DFT results

With r2SCAN, we obtain for YAl3N4 in P-43m a ΔEf of -1.4 eV atom⁻¹.